formula; space group; system; theory; remark; result
SiMe3Cl adsorbed on Mo(110), with half a layer of O in threefold hollows (2×1); -; coverage 0.89 per nm², intact; rev-vdW-DF2; at best metastable, as a reacted form is lower in r2SCAN+rVV10; shortest bond from adsorbate Cl to surface Mo 2.82 Å
Si(100)-(2×1), with one Cl on each dimer atom versus amorphous SiO2 with 4.1 OH per nm²; -; initial uptake of PCl3 with no inhibitor, precursor at 10 Pa; transition-state theory on r2SCAN+rVV10 (no better than guessing on published processes); "this method missed its lab check on sticking probabilities; first steps on ideal surfaces, not a film's selectivity; one patch of a glass that a learned potential made; the limits are for a further step that takes 1 s or no time; the slab has a lower form; this approach missed its lab check on selectivity"; "lower limit of log10 of the uptake rate on Cl-terminated Si over that on SiO2 (400 °C) -15.9; lower limit of log10 of the uptake rate on Cl-terminated Si over that on SiO2 (500 °C) -15.6; lower limit of log10 of the uptake rate on Cl-terminated Si over that on SiO2 (600 °C) -15.4; upper limit of log10 of the uptake rate on Cl-terminated Si over that on SiO2 (400 °C) -8.6; upper limit of log10 of the uptake rate on Cl-terminated Si over that on SiO2 (500 °C) -7.5; upper limit of log10 of the uptake rate on Cl-terminated Si over that on SiO2 (600 °C) -6.6"
beta-Ga₂O₃; No. 12; Ga-site Be adjacent to H at an interstitial site, charge +1, at a 4-fold site of Ga, C1 symmetry, local vibrational mode: the highest of 3, mainly a stretch of O-H; DFT (r2SCAN); a nearby empty level may soften the modes too much; "isotope shift of the harmonic wavenumber (D in place of the defect's H) -995.8 cm-1; harmonic H/D wavenumber ratio (D in place of the defect's H) 1.375; isotope shift of the harmonic wavenumber (¹⁸O in place of ¹⁶O at an O 0.97 Å from the defect's H) -11.4 cm-1"
amorphous InGaZnO4; -; "O atom (bonded to 2 In, 1 Ga and 1 Zn; 3.44 Å from the defect) at an O vacancy (charge 0; the missing O was bonded to 2 In and 1 Ga; nearest metals Ga at 1.7 Å, In at 1.9 Å, In at 2.7 Å, In at 3.5 Å and In at 3.6 Å)"; DFT (r2SCAN); "not checked against measurements; a learned potential made the glass; with the core hole its sign may differ"; "initial-state O 1s binding-energy shift (relative to its element's mean in the defect-free film) -0.29 eV; initial-state O 1s binding-energy shift (relative to the same atom without the defect) 0.03 eV"
isolated neutral Cs–Lu atom pair; -; lowest-energy state found, classical scattering from the repulsive branch, as a function of c.m. collision energy; scalar-relativistic LDA; not checked against measurements; "momentum-transfer cross section (at 100 eV) 5.87 Å²; momentum-transfer cross section (at 300 eV) 3.69 Å²; momentum-transfer cross section (at 1000 eV) 2.08 Å²; momentum-transfer cross section (at 3000 eV) 1.17 Å²"
ring species CH₂CH₂CH₂CH₂CHCH adsorbed on TiSi(210) with Si as the outermost layer (b axis shortest, a axis longest); -; -; detailed balance with unit sticking on optB88-vdW//rev-vdW-DF2; the same calculation in rev-vdW-DF2 missed its lab check on binding energies; "log10 of the desorption rate constant in s⁻¹ (200 °C) 7.3; log10 of the desorption rate constant in s⁻¹ (300 °C) 8.8; log10 of the desorption rate constant in s⁻¹ (400 °C) 9.9"
CCHCHCCHC on the (111) surface of rhodium precovered with 4.0 nitrogen atoms per nm²; -; surface cell area 1.01 nm²; r2SCAN+rVV10//rev-vdW-DF2; "the same calculation in rev-vdW-DF2 missed its lab check on clean surfaces; the layer rearranges into a higher form than its reference, and a lower one may exist; the slab's lower magnetic state isn't used"; "formation energy (against CH4(g) and H2(g)) 7.64 eV; change in adsorption energy from the clean surface (positive if weaker) 0.93 eV"
aqueous species MoOF(OH)₄²⁻; -; spin-1/2, in a distorted octahedral environment; B3LYP-D4/C-PCM with no outer waters; -; highest harmonic wavenumber 3806 cm-1
a-Al₂O₃ slab with 7.2 surface OH per nm²; -; reaction O-H* + SiH3(nBu) → O-SiH2(nBu)* + H2 (SiH3(nBu) = butylsilane), A = 1.11 nm², P = 10 Pa; transition-state theory on optB88-vdW//r2SCAN+rVV10; "r2SCAN+rVV10 missed its lab check on sticking probabilities; a higher saddle may lie on the way; includes a surface proton's move; one patch of a glass that a learned potential made; the slab has a lower form"; "Arrhenius activation energy of the reaction from the adsorbed state (250 °C) 0.90 eV; log10 of the rate constant of the reaction from the adsorbed state in s⁻¹ (250 °C) 2.3"
N vacancy close to the Si(001)/Si₄O₅N₂ interface; -; 3.4 Å from interface 1 in a-Si₄O₅N₂, coordinated by 3 Si; DFT (r2SCAN); "one site in one model; the same calculation in HSE06 missed its lab check"; transition level above valence band of Si (0/-1) 0.76 eV
gas-phase silylation Ru(Me-amd)2(CO)2 + SiH4 → Ru(Me-amd)(SiH3)(CO)2 + HMe-amd; -; HMe-amd: N,N'-dimethylacetamidine, Me-amd: N,N'-dimethylacetamidinate; transition-state theory with Eckart tunneling on r2SCAN-D4//ωB97X-D3(BJ); not checked against measurements; "log10 of the rate constant in cm³ molecule⁻¹ s⁻¹ (100 °C, high-pressure limit) -22.6; log10 of the rate constant in cm³ molecule⁻¹ s⁻¹ (200 °C, high-pressure limit) -20.8; log10 of the rate constant in cm³ molecule⁻¹ s⁻¹ (300 °C, high-pressure limit) -19.6; log10 of the rate constant in cm³ molecule⁻¹ s⁻¹ (400 °C, high-pressure limit) -18.7"
SiFI* dissociation to SiF* + I* on Ni-terminated δ-Ni₂Si(100) (cell axes ordered b < a < c); -; -; r2SCAN+rVV10//rev-vdW-DF2; "not checked against measurements; an adsorbate has partly split"; reaction energy (each species adsorbed separately) -0.10 eV
β-ZrF4(100); -; reaction Zr(C2H5)2* + F* + Zn(C2H5)2(g) → Zr(C2H5)3* + ZnF(C2H5)(g) at a top Zr atom (originally bonded to 6 F), 1.54 nm² cell; rev-vdW-DF2//r2SCAN+rVV10; not checked against measurements; reaction energy of the ligand's uptake 2.05 eV
Si(001)–Al₂O₃ interface; -; "Si atom (bonded to 4 Si at 2.35 to 2.36 Å; 8.6 Å into the Si from the interface) in a stack"; PBEsol ΔSCF on HSE06 geometries; "atoms' shifts narrowly missed their lab check; one small model of the interface; the frozen core made Si's shifts 12% too large in test molecules"; "core-level Si 2p binding-energy shift (relative to the mean line inside the Si) 0.00 eV; initial-state part of the Si 2p shift (relative to the mean line inside the Si) 0.00 eV; final-state (screening) part of the Si 2p shift (relative to the mean line inside the Si) 0.00 eV"
low quartz (SiO₂); -; Si-site C adjacent to Si-site P, charge 0, spin 1/2, about C1 symmetry, nucleus: O with 1 C at 1.37 Å and 1 Si at 1.63 Å, 1.37 Å from the atom with the most spin; hybrid DFT (HSE06); this charge is never the stable one; "principal ¹⁷O hyperfine value (smallest in size) 1.36 MHz; principal ¹⁷O hyperfine value (middle in size) 2.42 MHz; principal ¹⁷O hyperfine value (largest in size) -52.4 MHz; core-polarization part of the isotropic ¹⁷O hyperfine coupling 13.2 MHz"
otherwise H-covered Si(001)-2×1; -; reaction PH3(g) → PH2* + H* (dissociative adsorption) at the two atoms of one dimer (bare Si and bare Si), 2.36 nm² cell; transition-state theory on RPBE//r2SCAN+rVV10; r2SCAN+rVV10 missed its lab check on barriers; "log10 of the rate constant of crossing the barrier in s⁻¹ (from the adsorbed state, 800 °C) 10.2; log10 of the rate constant of crossing the barrier in s⁻¹ (from the adsorbed state, 1000 °C) 10.6"